[r²SCAN+rVV10] amorphous 86.9In2O3-13.1SiO2 (mol%) (remark: a learned potential made the glass): harmonic heat capacity (500 K) = 0.429 J/(g K), harmonic heat capacity (600 K) = 0.442 J/(g K)
[r²SCAN+rVV10] amorphous Zn55Sn30In15 oxide (remark: a learned potential made the glass): harmonic heat capacity (500 K) = 0.486 J/(g K), harmonic heat capacity (600 K) = 0.500 J/(g K)
[r²SCAN+rVV10] amorphous 49.2Ga2O3-12.1In2O3-21ZnO-17.7SiO2 (mol%) (remark: a learned potential made the glass): harmonic heat capacity (500 K) = 0.571 J/(g K), harmonic heat capacity (600 K) = 0.593 J/(g K)
[r²SCAN+rVV10] amorphous Ge43Se36Te21 (remark: a learned potential made the glass): harmonic heat capacity (500 K) = 0.284 J/(g K), harmonic heat capacity (600 K) = 0.285 J/(g K)
[r²SCAN+rVV10] amorphous C95B5 (mass density 3.021 g cm⁻³) (remark: a learned potential made the glass): harmonic heat capacity (500 K) = 1.25 J/(g K), harmonic heat capacity (600 K) = 1.43 J/(g K)
[r²SCAN+rVV10] amorphous B54C46 at 1.868 g/cm³ (remark: a learned potential made the glass): harmonic heat capacity (500 K) = 1.55 J/(g K), harmonic heat capacity (600 K) = 1.70 J/(g K)
[r²SCAN+rVV10] amorphous 66.7Al2O3-13.5Y2O3-19.8TiO2 (mol%) (remark: a learned potential made the glass): harmonic heat capacity (100 K) = 0.211 J/(g K), harmonic heat capacity (150 K) = 0.361 J/(g K), harmonic heat capacity (200 K) = 0.491 J/(g K), harmonic heat capacity (250 K) = 0.595 J/(g K), harmonic heat capacity (300 K) = 0.676 J/(g K), harmonic heat capacity (400 K) = 0.786 J/(g K)
[r²SCAN+rVV10] amorphous 61.5In2O3-29.1ZnO-9.4Al2O3 (mol%) (remark: a learned potential made the glass): harmonic heat capacity (500 K) = 0.457 J/(g K), harmonic heat capacity (600 K) = 0.471 J/(g K)